{"formula": "α-cristobalite SiO₂(101) with 4.9 Q³ silanols/nm²", "case": "surface O atom (bonded to 2 Si; 1.3 Å below the surface's top heavy atom; one of 4 alike)", "xc": "PBEsol ΔSCF on r2SCAN+rVV10 geometries", "remark": "its lab check passed, but had no case like this", "binding energy Eb of the oxygen 1s level with respect to the vacuum level on a scale anchored to one measured peak [eV]": 538.13, "O 1s BE shift from the substrate signal [eV]": 0.19}